DFT results

formula & symmetry & case & functional & average distance between the defect C atom and 3 neighboring B atoms [Å] & average distance between the defect Be atom and 3 neighboring N atoms [Å] \\
\hline
BN & F-43m, No. 216 & carbon–beryllium complex (C$_{N}$–Be$_{B}$), defect charge -1, point group C3v & HSE06 at r2SCAN's lattice & 1.546 & 1.625 \\